Computed values

| Compound | Theory | Remark | Result |
|---|---|---|---|
| P-6m2 InSe(0001) on P41212 SiO2(001) | r²SCAN+rVV10 | - | ideal work of separation 0.68 J/m2; shortest interatomic distance across the interface 2.16 Å; interfacial dipole shift -2.42 eV |
| Hf<sub>5</sub>Si<sub>3</sub> (10-10) deposited on δ-NbN (100) | r²SCAN+rVV10 | - | ideal work of separation 3.34 J/m2; shortest interatomic distance across the interface 2.09 Å; contact potential difference (CPD) 0.55 eV |
| Mo (110) deposited on CaSb<sub>2</sub>O<sub>6</sub> (11-20) | r²SCAN+rVV10 | this method failed a lab check: work of separation | ideal work of separation 3.86 J/m2 |
| Cr (110) in contact with Ta-terminated TaN (0001) (ε-TaN structure) | r²SCAN+rVV10 | - | ideal work of separation 5.42 J/m2; work of adhesion W<sub>ad</sub> (at most 2γ_metal) 5.42 J/m2; wetting angle θ 43 degrees; interfacial distance 2.20 Å |